Computed values

* La3Al2Si2 (space group Immm): r2SCAN D_calc 4.84 g/cm3, energy relative to the most stable decomposition products -14 meV per atom, cohesive energy 4.76 eV atom⁻¹, density of states at the Fermi energy 0.42 per eV per atom
* Th3IrC (space group Cmcm): r2SCAN D_calc 12.75 g/cm3, energy relative to the most stable decomposition products 55 meV per atom, cohesive energy 7.09 eV atom⁻¹, density of states at the Fermi energy 0.94 per eV per atom
* KLa2PaO6 (space group P-3m1): r2SCAN E_form -3.52 eV atom⁻¹
* RaSrAs2 (space group P-62m), temperature: 300: Boltzmann equation in PET-MAD, on a structure that the potential relaxed and DFT didn't average κL at room temperature (MLIP, BTE) 1.22 W m-1 K-1, lattice thermal conductivity (LTC) along the highest-LTC direction, MLFF-based BTE, 300 K 1.27 W m-1 K-1, Boltzmann-transport lattice thermal conductivity κl along the poorest-conducting direction at room temperature from a machine-learned force field 1.20 W m-1 K-1, κph anisotropy ratio (max/min, 300 K, MLFF + BTE) 1.06, MLIP-BTE average κ_lat at room temperature with no isotope scattering 1.23 W m-1 K-1, mean ratio of phonon linewidth to phonon frequency at room temperature from the Boltzmann equation with MLIP force constants 2.9 %
* Ti4Hg2ON (space group P-3m1): r2SCAN volume 14.2 A^3/atom
* V3Re6Be2Al (space group Immm): r2SCAN D_calc 13.83 g/cm3, cohesive energy 6.00 eV atom⁻¹, density of states at the Fermi energy 0.648 per eV per atom
* full-Heusler Ba2AuSb: r2SCAN clamped-ion permittivity ε∞ computed with the r2SCAN functional 14.85
* Pt2ZnAl2Si (space group P-4m2): PBE D_calc 8.69 g/cm3, energy relative to the most stable decomposition products 27 meV per atom, cohesive energy 4.62 eV atom⁻¹, density of states at the Fermi energy 0.39 per eV per atom
* Ge2TeI2 (space group R-3m): r2SCAN+rVV10 D_calc 5.51 g/cm3, cohesive energy 2.88 eV atom⁻¹
* SrGa2I4 (space group Cmcm): r2SCAN+rVV10 volume 36.1 A^3/atom
* HfGeTe4 (space group Cmc21): r2SCAN+rVV10 calculated direct gap Eg^dir 0.56 eV
* RaGaBO4 (space group I-4): HSE06 calculated E_gap 5.50 eV
* alpha-HfNBr: r2SCAN+D4 (remark: without LO-TO splitting) highest optical phonon frequency at Γ 687 cm^-1
* NaAlTe2 (space group Pna21): r2SCAN+rVV10 volume 31.5 A^3/atom
* Ta2Se3S3 (space group P21/m): vdW-DF3-opt2 net magnetic moment μ 0.00 μB/atom
* GdF3 (space group Fm-3m): r2SCAN D_calc 8.10 g/cm3, energy relative to the most stable decomposition products 245 meV per atom, cohesive energy 5.83 eV atom⁻¹; vs measured: GdF3 (Pnma): density 7.05 g/cm³